Simulation summary

With r2SCAN, we obtain for Zr4RuPd (111) in No. 97 a work function of 3.63 eV. Calculations on PaHfTc2 (311) in No. 225 with r²SCAN+rVV10 yield a work function of 3.32 eV. With r2SCAN, we obtain for the (017) surface of Ca2LaGe4 in Immm a work function of 3.34 eV. Calculations on Sc3Cu2Ag (102) in No. 123 with r²SCAN+rVV10 yield a work function of 3.60 eV. With r2SCAN, we obtain for the (101) surface of Hf5C4O in C2/m a work function of 2.83 eV. With r2SCAN, we obtain for Sc3Zr2C2N2 (0001) in No. 166 a work function of 4.68 eV. With r2SCAN, we obtain for IrB2 (110) in No. 59 a work function of 4.87 eV. Calculations on Ta4Mo3Ir (112) in No. 47 with r2SCAN yield a work function of 4.63 eV.